* PmPb3NaO5 (P21/m): r2SCAN meta-GGA formation energy -1.88 eV atom⁻¹
* Mg2Ag2SiO5 (Ama2): r2SCAN meta-GGA formation energy -2.18 eV atom⁻¹
* Cu2Bi2Se5 (P-3m1): r2SCAN+rVV10 formation energy -0.30 eV atom⁻¹
* ZrC2O5 (P-1): r2SCAN+rVV10 formation energy -2.11 eV atom⁻¹